Simulation summary

shorted capacitor of tetragonal (P42/nmc) ZrO2 (100) between RuAl(110) electrodes, 8 cation planes thick, clamped to the polar phase's lattice, pseudocubic indices, fourfold axis in the plane along the polar phase's long axis, CsCl-type RuAl strained to fit the film, abrupt single-domain model, at the narrower of its two interfaces / r²SCAN+rVV10 (remark: not checked against measurements) / surface density of contacts between the film's O and the electrode's Al: 8.8 per nm² / minimum distance between O in the film and Al in the electrode: 1.81 Å / average O–Al contact length (O in the film, Al in the electrode): 1.90 Å / surface density of contacts between the film's O and the electrode's Ru: 8.8 per nm² / minimum distance between O in the film and Ru in the electrode: 2.18 Å / average O–Ru contact length (O in the film, Ru in the electrode): 2.24 Å
reaction CpH* → cyclo[CCH2CHCHCH]* + H* on Hf/N-terminated HfN(100) / rev-vdW-DF2 / C-H bond length in the transition state (breaking bond): 1.75 Å / imaginary frequency of the transition state (magnitude, rigid slab): 683 cm-1 / net QTAIM charge on the adsorbate in the transition state: -1.06 e / change in forward activation energy on including zero-point energy: -0.16 eV
indium gallium oxide (amorphous, 2 In per 1 Ga), O atom (bonded to 2 In and 1 Ga; to 3 In without the defect; 2.10 Å from the defect) at an O vacancy (charge 0; the missing O was bonded to 2 In and 1 Ga; nearest metals In at 1.7 Å, In at 1.9 Å, Ga at 2.0 Å, In at 3.6 Å and In at 3.8 Å) / r2SCAN (remark: such values missed their lab check; a learned potential made the glass) / ¹⁷O quadrupolar coupling constant C_Q: 3.87 MHz / electric field gradient asymmetry parameter: 0.62
amorphous In-Ga-Zn oxide (In:Ga:Zn = 10:1:1), In atom (neighbours O at 2.00, 2.08, 2.09, 2.15 and 2.59 Å; nearest metal Zn at 3.06 Å; 3.72 Å from the defect) at an O vacancy (charge +1; the missing O was bonded to 3 In; nearest metals In at 2.2 Å, In at 2.3 Å, In at 2.8 Å, Zn at 3.6 Å and In at 3.7 Å) / r2SCAN (remark: a learned potential made the glass; it may ionize in a larger cell; this form is never the stable one in HSE06) / integrated s spin density within the atom's PAW sphere: 0.003 electrons / p component of the local spin magnetization in the PAW sphere: -0.001 electrons / net spin of d character in the atom's projector augmented-wave sphere: 0.000 electrons
amorphous indium gallium zinc oxide with an atomic ratio of In:Ga:Zn = 1:4:1, Ga atom (bonded to 5 O; 2.92 Å from the defect) at an O vacancy holding one H (charge +1; as H on metal; the missing O was bonded to 2 Ga; nearest metals Ga at 1.8 Å, Ga at 2.4 Å, Zn at 2.7 Å, Ga at 2.9 Å and Zn at 3.0 Å) / r2SCAN (remark: not checked against measurements; a learned potential made the glass; without the cell's charged background, about 0.2 eV higher per unit of positive charge; with the core hole its sign may differ) / initial-state Ga 1s binding energy relative to the average for gallium in the defect-free film: 0.04 eV / initial-state Ga 1s core-level binding energy shift relative to the same atom in the defect-free structure: 0.00 eV
aqueous Sc-N scission with H3PO4 as the etching species (ScCl2(H2O)-NHSc(OH)2(H2O) cluster for ScN), 3 additional explicit water molecules, 1 M etchant, pathway in which the metal first binds the incoming group / r²SCAN-D4/SMD//B3LYP-D4 (remark: this method missed its lab check; includes the metal's uptake of water; the metal may hold too few waters; forms with a further bridge, which can be much lower, were left out) / Gibbs free energy of the reactant complex relative to the separated reactants at 25 °C: -117.3 kJ mol⁻¹ / G_rel of the 1st TS (forming Sc–O bond, 25 °C, zero at separated reactants): -104.1 kJ mol⁻¹ / Gibbs free energy change from the separated reactants to the bond-intact intermediate bearing a new non-water ligand on the metal center at 25 °C: -148.0 kJ mol⁻¹ / product-complex free energy at 25 °C, referenced to the free reactants: -202.6 kJ mol⁻¹
reaction SiN(C(CH3)(NCH3))(CH3)* → Me-amd* + Si* on Co/Si-terminated CoSi2(110), Me-amd: N,N'-dimethylacetamidinate / rev-vdW-DF2 (remark: this method missed its lab check) / activation energy from the adsorbed reactant: 0.66 eV
gallium zinc oxide (amorphous, 1 Ga per 1 Zn), Zn atom (bonded to 4 O; 3.43 Å from the defect) at interstitial H (charge -1; as H on metal; nearest metals Zn at 1.6 Å, Zn at 1.7 Å, Ga at 2.8 Å, Ga at 3.3 Å and Zn at 3.4 Å) / LAK on r²SCAN geometries (remark: such values missed their lab check; a learned potential made the glass; usually not the lowest form at this charge; includes a lasting rearrangement of the glass; the sign means little, as η is near 1) / electric quadrupole interaction constant C_Q(⁶⁷Zn): -11.9 MHz
free-standing (010) slab of polar orthorhombic (Pca21) HfO2 with 6 cation layers, polar axis c, 2×1 cell, bare, doped with 2 La for Hf and 1 O vacancy per 53 Å² cell, dopants in the second cation layer at the face with the higher vacuum level before doping / one-shot HSE06 on r²SCAN+rVV10 orbitals and geometries (remark: the same calculation in r2SCAN+rVV10 missed its lab check; includes the doped film's leaving its phase with the dopants in the middle) / segregation energy relative to the film center (negative if favorable): -0.168 eV per La
the aqueous half-reaction [TiCl(OH)3(H2O)2] + H⁺ + e⁻ ⇌ [TiCl(OH)2(H2O)3] / r²SCAN-D4/SMD//B3LYP-D4 with 12 explicit outer waters (remark: the method's mean absolute error on like measurements is 0.30 V) / standard reduction potential vs. SHE: -0.58 V
zinc-blende GaAs [F-43m], W on Ga's site, neutral, 1 unpaired electron, 1e20 defects/cm³ / r²SCAN + T-matrix and Boltzmann transport (remark: this method missed its lab check; leaves out scattering by the defect's spin or reorientation; rough, as the forces aren't linear in the displacement; the force constants are rough; sensitive to a small gap between the defect's levels) / lattice thermal conductivity at room temperature with defect scattering from the mass difference only: 26.8 W/mK / κ_L (300 K, defect IFC perturbation only): 30.9 W/mK
Sc/P co-doped tetragonal HfO2 (P42/nmc) with 6.25% Sc and 6.25% P on the cation sites, stress-free, Hf28Sc2P2O64 SQS supercell, one configuration / r²SCAN+rVV10 (remark: the tetragonal cell is distorted, and is tetragonal only on average) / density ρ: 9.710 g cm⁻³
monoclinic HfO2(001) after amination, with bridging NH2 (3.8 per nm²) and bridging OH (3.8 per nm²), recoil ejection of Hf(NH2) from the surface, outward-normal kick to the whole Hf(NH2) group incl. shared ligands, 5 Hf-O and 1 N-Hf bonds to the surface, Hf 2.15 Å below the highest atom, 1.06 nm² cell, 0 K, one trajectory, 14.65 eV recoil, departing fragment = kicked atoms plus ligands that stayed on them, minus any that broke away / r²SCAN molecular dynamics (remark: may be off, as the trajectory didn't conserve energy well) / vertical rise of the escaping fragment at 14.8 fs: 0.55 Å / vertical rise of the escaping fragment at 29.8 fs: 1.04 Å / vertical rise of the escaping fragment at 46.3 fs: 1.52 Å / vertical rise of the escaping fragment at 65.8 fs: 2.00 Å / vertical rise of the escaping fragment at 92.8 fs: 2.52 Å / vertical rise of the escaping fragment at 128.8 fs: 3.02 Å
TiAl3 [I4/mmm], Ar migration by the interstitial mechanism, at rest Ar takes a site of Al and pushes that atom out / RPBE on rescaled r²SCAN geometries (remark: not checked against measurements; the lowest interstitial has a host atom off its site, which may take a high barrier to reach; in the undisturbed crystal it would dissolve less, bind to vacancies much more strongly and perhaps move faster; reaching this path from the most stable site may cost more) / diffusion barrier in the (001) plane without zero-point correction: 1.30 eV / ZPE-corrected (001) in-plane migration barrier (ZPE from r2SCAN): 1.30 eV
Al3Hf [I4/mmm], free-standing 1.41 nm thick (112) film, D022 structure, 6 atomic layers / r2SCAN (remark: not checked against measurements) / energy per atom relative to the bulk crystal at 0 K: 0.247 eV atom⁻¹ / energy relative to bulk, normalised to the nominal surface area (T = 0 K): 1.64 J m⁻²
La2O3 (0001) (hexagonal, hydroxylated, 10.0 OH/nm²), reaction O-H* + Ta(NMe2)5 → O-Ta(NMe2)4* + HNMe2 (first ligand exchange), 1.20 nm² surface cell / rev-vdW-DF2//r²SCAN+rVV10 (remark: r2SCAN+rVV10 missed its lab check on barriers) / ΔE‡ (from the adsorbed state): 0.21 eV / energy of the transition state above the separated reactants: -0.69 eV / E_a,rev (from adsorbed products): 0.92 eV / ΔE‡_overall, largest rise from any state to a subsequent one, desorption step included: 0.21 eV
P on Si's site near the interface of SiO2 on Si(001) (model 3), 1.5 Å into the amorphous SiO2 from interface 2, at a site bonded to 4 O / HSE06 (remark: one site in one model; one charge is only metastable; includes a wider rearrangement of the stack; not converged with the cell's size; this method missed its lab check) / (0/-1) charge transition level above the a-SiO2 VBM: 5.48 eV / E_c − E(0/-1), amorphous SiO2: 1.99 eV
bimolecular gas-phase exchange Si(OCH3)4 + GeH4 → SiH(OCH3)3 + GeH3OCH3 / transition-state theory with Eckart tunneling on r²SCAN-D4//ωB97X-D3(BJ) (remark: not checked against measurements) / base-10 logarithm of the limiting high-pressure rate constant k_∞ in cm³ molecule⁻¹ s⁻¹ at 100 °C: -36.1 / base-10 logarithm of the limiting high-pressure rate constant k_∞ in cm³ molecule⁻¹ s⁻¹ at 200 °C: -31.5 / base-10 logarithm of the limiting high-pressure rate constant k_∞ in cm³ molecule⁻¹ s⁻¹ at 300 °C: -28.4 / base-10 logarithm of the limiting high-pressure rate constant k_∞ in cm³ molecule⁻¹ s⁻¹ at 400 °C: -26.3
amorphous Si2N2O with 1.7 NH2, 3.4 OH and 3.4 NH per nm², C atom (bonded to H, O and C, and to N of the surface) of intact adsorbed MeCHO, coverage 0.85 per nm² / r²SCAN ΔSCF on r²SCAN+rVV10 geometries (remark: not checked against measurements; one small patch, and a learned potential made the glass; the surface is metastable, as it has a lower form; at best metastable, as a reacted form is lower) / core-level C 1s binding-energy shift (relative to C bonded to H, O and C in gaseous MeCHO): -1.36 eV / initial-state part of the C 1s shift (relative to C bonded to H, O and C in gaseous MeCHO): 0.39 eV / final-state (screening) part of the C 1s shift (relative to C bonded to H, O and C in gaseous MeCHO): -1.75 eV
bismuth adatom on magnesium (0001) / RPBE (remark: the same calculation in r2SCAN+rVV10 missed its lab check on metal adatoms) / adsorption energy relative to the free atom (negative = bound): -2.453 eV
bare RuAl(110) surface, F atom (bonded to Al of the surface) of reacted SF4 (split into FS (on Ru), F (on Al) and 2 × F (on Al and Ru)), θ = 1.00 nm⁻² / r²SCAN ΔSCF on r²SCAN+rVV10 geometries (remark: not checked against measurements; other products may be lower) / ΔE_B(F 1s) + Φ(adsorbate-free surface), relative to the average over 4 F bonded to S in gaseous SF4: -5.17 eV / initial-state part of the F 1s shift (relative to F bonded to S in gaseous SF4, a mean over 4 such atoms, after adding the adsorbate-free surface's work function): -1.78 eV / final-state (screening) part of the F 1s shift (relative to F bonded to S in gaseous SF4, a mean over 4 such atoms, after adding the adsorbate-free surface's work function): -3.39 eV
monoclinic (P21/c) Hf0.75Zr0.25O2 with Sr on 6.25% of the cation sites and compensating vacancies on 3.12% of the O sites, stress-free, one quasi-random Hf23Zr7Sr2O62 cell / r2SCAN (remark: not checked against measurements) / E − E_Pca2_1: -33.0 meV per formula unit
a-SiO2 with 4.1 OH/nm², reaction O-H* + O-Ni(iPr-amd)* → (O)2Ni* + HiPr-amd (later ligand exchange; following O-H* + Ni(iPr-amd)2 → O-Ni(iPr-amd)* + HiPr-amd; the grafted Ni is bonded to one O of the surface; iPr-amd = N,N'-diisopropylacetamidinato), 1.45 nm² surface cell / r²SCAN+rVV10 (remark: not checked against measurements; one patch of a glass that a learned potential made) / reaction energy including product desorption, at the best site found: 2.01 eV
alpha-tellurium(IV) oxide [No. 92], Se_O defect / HSE06 / distance between Se and its nearest neighbor Te in the -2 charge state: 2.48 Å / magnitude of the Se displacement from its lattice site for defect charge -2: 0.43 Å